{"formula": "HfO2(001) (monoclinic, clean surface)", "case": "surface Hf atom (bonded to 5 O and H, and to 2 C of the adsorbate; 0.8 Å below the adsorbate-free surface's top heavy atom) beside intact adsorbed ZnEt2, θ = 0.95 nm⁻²", "xc": "HSE06 ΔSCF on r2SCAN+rVV10 geometries", "remark": "its lab check passed, but had no case like this; the surface is metastable, as it has a lower form; less sure for a transition metal in a compound", "Hf 4f7/2 core-level shift with respect to the substrate line [eV]": 0.12}
{"formula": "amorphous InGaZnO4 with 6.9 OH groups/nm²", "case": "Hf atom (in C6H17HfN2O; bonded to O and 2 N, and to 3 O of the surface) of the adsorbed product of the step O-Hf(NEtMe)3* + H2O → O-Hf(NEtMe)2(OH)* + HNEtMe (earlier: Hf(NEtMe)4 binds at O-H and loses NEtMe as HNEtMe), θ = 0.86 nm⁻²", "xc": "HSE06 ΔSCF on r2SCAN+rVV10 geometries", "remark": "not checked against measurements; one small patch, and a learned potential made the glass; the surface is metastable, as it has a lower form; the product may have lower forms; less sure for a transition metal in a compound", "Hf 4f7/2 core-level shift with respect to Hf bound to 4 N in gas-phase TEMAH [eV]": 0.28}
{"formula": "Si0.5Ge0.5(100) surface with OH bound to the Si atom and H to the Ge atom of each dimer, on alternating sides of the row", "case": "Hf atom (in C8H25HfN4; bonded to 4 N, and to O of the surface) of reacted Hf(NMe2)4 (turned into C8H25HfN4 (with H from the slab, on O)), θ = 0.82 nm⁻²", "xc": "PBEsol ΔSCF on r2SCAN+rVV10 geometries", "remark": "not checked against measurements; one random arrangement of the alloy; other products may be lower; less sure for a transition metal in a compound", "shift of the Hf 4f7/2 core-electron binding energy (CEBE) from that of Hf bonded to 4 N in an isolated Hf(NMe2)4 molecule [eV]": -0.46}
{"formula": "bare (111) slab of bixbyite-phase In2O3", "case": "Hf atom (bonded to 4 N, and to O of the surface) of intact adsorbed Hf(NEtMe)4, θ = 0.56 nm⁻²", "xc": "r2SCAN ΔSCF on r2SCAN+rVV10 geometries", "remark": "not checked against measurements; less sure for a transition metal in a compound", "Hf 4f7/2 core-level shift with respect to Hf bound to 4 N in gas-phase TEMAH [eV]": 0.76, "Hf 4f7/2 initial-state shift vs. Hf bonded to 4 N in gas-phase Hf(NEtMe)4 [eV]": 1.74, "screening contribution to the Hf 4f7/2 binding-energy shift relative to gas-phase tetrakis(ethylmethylamido)hafnium (Hf bonded to 4 N) [eV]": -0.98}
{"formula": "hydroxylated monoclinic ZrO2(-111), with 4.5 bridging OH per nm²", "case": "Hf atom (bonded to 4 I, and to 2 O of the surface) of intact adsorbed HfI4, coverage 0.75 per nm²", "xc": "r2SCAN ΔSCF on r2SCAN+rVV10 geometries", "remark": "not checked against measurements; a bond of the surface opens; less sure for a transition metal in a compound", "Hf 4f7/2 chemical shift referenced to the hafnium atom bonded to 4 I in the free HfI4 molecule [eV]": -1.97, "initial-state part of BE(Hf 4f7/2) − BE(4f7/2 of Hf bonded to 4 I in HfI4 gas) [eV]": -1.14, "Hf 4f7/2 core-level shift minus its initial-state part, relative to Hf bonded to 4 I in gas-phase HfI4 [eV]": -0.83}